Calculated properties

DFT-r2SCAN predicts that Ga2 P1 Sb1 (space group R3m, No. 160) has a ρ of 4.968 g/cc, an avg. NN distance rNN of 2.453 Å, a unit-cell parameter a of 4.101 Å, a lattice constant c of 40.22 Å and a mean distance d_avg of the 4 nearest atoms from the Ga site of 2.515 Å. DFT-PBEsol predicts that L10 MgIn has a ρ of 5.145 g/cc, an avg. NN distance rNN of 3.145 Å, a unit-cell parameter a of 3.213 Å, a lattice constant c of 4.349 Å and a mean distance d_avg of the 12 nearest atoms from the Mg site of 3.168 Å. When it is measured, a = 3.24, c = 4.38 Å (L1_0 (AuCu type)). DFT-HSE06 predicts that Bi1 Na2 Sb1 Se4 (space group P2/m, No. 10) has a ρ of 5.451 g/cc, an avg. NN distance rNN of 2.933 Å, a unit-cell parameter a of 7.189 Å, a lattice parameter b of 4.153 Å, a lattice constant c of 7.462 Å and a conventional-cell β of 108.7 deg. DFT-r2SCAN predicts that Ba2Cu2MnO2Se2 (space group I4/mmm) has a ρ of 6.361 g/cc, an avg. NN distance rNN of 2.434 Å, a unit-cell parameter a of 4.208 Å, a lattice constant c of 19.07 Å and a mean distance d_avg of the 4 nearest atoms from the Mn site of 2.104 Å. DFT-r2SCAN predicts that Cd1 Mg1 Se1 Te1 (space group I212121, No. 24) has a ρ of 4.619 g/cc, an avg. NN distance rNN of 2.666 Å, a unit-cell parameter a of 6.274 Å, a lattice parameter b of 6.280 Å, a lattice constant c of 12.53 Å and a mean distance d_avg of the 4 nearest atoms from the Mg site of 2.685 Å. DFT-PBEsol gives C2 Ge1 Pb2 Sn1 (space group I-4m2, No. 119) a ρ of 8.054 g/cc, an avg. NN distance rNN of 2.348 Å, a unit-cell parameter a of 3.628 Å, a lattice constant c of 19.73 Å and a mean distance d_avg of the 2 nearest atoms from the Pb site of 2.293 Å. DFT-r2SCAN gives C1 P1 Sc2 (space group R-3m, No. 166) a ρ of 3.547 g/cc, an avg. NN distance rNN of 2.417 Å, a unit-cell parameter a of 3.369 Å, a lattice constant c of 18.98 Å and a mean distance d_avg of the 6 nearest atoms from the C site of 2.313 Å. HSE06+D3 gives I1 Li4 N1 (space group P4/nmm, No. 129) a ρ of 2.258 g/cc, an avg. NN distance rNN of 1.958 Å, a unit-cell parameter a of 8.022 Å, a lattice constant c of 3.855 Å and a mean first-shell distance at the Li site of 1.800 Å. DFT-HSE06 predicts that Bi1 Na1 O6 Sn2 (space group R3, No. 146) has a ρ of 7.276 g/cc, an avg. NN distance rNN of 2.104 Å, a unit-cell parameter a of 5.646 Å and a mean distance d_avg of the 6 nearest atoms from the Sn site of 2.067 Å. rVV10 predicts that NbO2F (space group Cc) has a ρ of 4.097 g/cc, an avg. NN distance rNN of 1.928 Å, a unit-cell parameter a of 9.280 Å, a lattice parameter b of 5.478 Å, a lattice constant c of 5.598 Å and a conventional-cell β of 124.9 deg. As measured, NbO2F (Pm-3m) has a density of 4 g/cm³. DFT-r2SCAN gives Mg3ZnS4 (space group R-3m) a ρ of 3.204 g/cc, an avg. NN distance rNN of 2.577 Å, a unit-cell parameter a of 3.657 Å, a lattice constant c of 35.78 Å and a mean distance d_avg of the 6 nearest atoms from the S site of 2.585 Å. DFT-r2SCAN predicts that O8 Sn3 Zr1 (space group Pmmm, No. 47) has a ρ of 6.442 g/cc, an avg. NN distance rNN of 2.071 Å, a unit-cell parameter a of 3.215 Å, a lattice parameter b of 6.774 Å and a lattice constant c of 6.810 Å. DFT-HSE06 predicts that CsCuSi2 (space group P42/mmc) has a ρ of 2.084 g/cc, an avg. NN distance rNN of 2.626 Å, a unit-cell parameter a of 6.499 Å, a lattice constant c of 9.529 Å and a mean first-shell distance at the Si site of 2.064 Å. DFT-r2SCAN gives Cu1 Sn1 Zr2 (space group P4/mmm, No. 123) a ρ of 7.711 g/cc, an avg. NN distance rNN of 3.010 Å, a unit-cell parameter a of 4.337 Å, a lattice constant c of 4.176 Å and a mean distance d_avg of the 12 nearest atoms from the Zr site of 3.029 Å. DFT-HSE06 predicts that BaCaPd2O6 (space group Amm2) has a ρ of 6.590 g/cc, an avg. NN distance rNN of 2.098 Å, a unit-cell parameter a of 7.585 Å, a lattice parameter b of 3.144 Å, a lattice constant c of 10.28 Å and a mean distance d_avg of the 8 nearest atoms from the Ba site of 2.639 Å. DFT-r2SCAN gives Al1 Ni2 Sr1 (space group R-3m, No. 166) a ρ of 4.887 g/cc, an avg. NN distance rNN of 2.547 Å, a unit-cell parameter a of 4.152 Å, a lattice constant c of 15.84 Å and a mean distance d_avg of the 6 nearest atoms from the Al site of 2.416 Å. DFT-r2SCAN gives Al1 Mo3 Nb2 (space group R-3m, No. 166) a ρ of 8.306 g/cc, an avg. NN distance rNN of 2.731 Å, a unit-cell parameter a of 5.135 Å, a lattice constant c of 13.15 Å and a mean distance d_avg of the 6 nearest atoms from the Mo site of 2.594 Å. DFT-r2SCAN predicts that O1 Si1 Sr3 (space group Imma, No. 74) has a ρ of 3.983 g/cc, an avg. NN distance rNN of 2.669 Å, a unit-cell parameter a of 7.106 Å, a lattice parameter b of 10.08 Å, a lattice constant c of 7.148 Å and a mean distance d_avg of the 12 nearest atoms from the Si site of 3.572 Å. DFT-HSE06 gives Ge6 O8 Si1 (space group F-43m, No. 216) a ρ of 4.053 g/cc, an avg. NN distance rNN of 1.819 Å, a unit-cell parameter a of 9.898 Å and a mean distance d_avg of the 2 nearest atoms from the Ge site of 1.908 Å. DFT-r2SCAN predicts that Ag2 Cd1 Ge1 S2 Te2 (space group Fmm2, No. 42) has a ρ of 5.464 g/cc, an avg. NN distance rNN of 2.463 Å, a unit-cell parameter a of 8.299 Å, a lattice parameter b of 8.722 Å, a lattice constant c of 12.09 Å and a mean distance d_avg of the 4 nearest atoms from the Cd site of 2.738 Å. DFT-r2SCAN gives Cd1 Hg1 Te4 Zn2 (space group P-42m, No. 111) a ρ of 6.226 g/cc, an avg. NN distance rNN of 2.707 Å, a unit-cell parameter a of 6.311 Å, a lattice constant c of 6.390 Å and a mean distance d_avg of the 4 nearest atoms from the Te site of 2.746 Å. DFT-r2SCAN gives Ir1 Sn1 Sr1 (space group P4/nmm, No. 129) a ρ of 8.607 g/cc, an avg. NN distance rNN of 2.882 Å, a unit-cell parameter a of 4.511 Å, a lattice constant c of 7.557 Å and a mean distance d_avg of the 4 nearest atoms from the Ir site of 2.689 Å. DFT-r2SCAN predicts that ScZr2N3 (space group Immm) has a ρ of 6.312 g/cc, an avg. NN distance rNN of 2.265 Å, a unit-cell parameter a of 3.218 Å, a lattice parameter b of 4.552 Å, a lattice constant c of 9.676 Å and a mean distance d_avg of the 6 nearest atoms from the Zr site of 2.282 Å. DFT-r2SCAN predicts that In4AlAs5 (space group I-4) has a ρ of 5.253 g/cc, an avg. NN distance rNN of 2.550 Å, a unit-cell parameter a of 9.509 Å, a lattice constant c of 6.019 Å and a mean distance d_avg of the 4 nearest atoms from the Al site of 2.468 Å.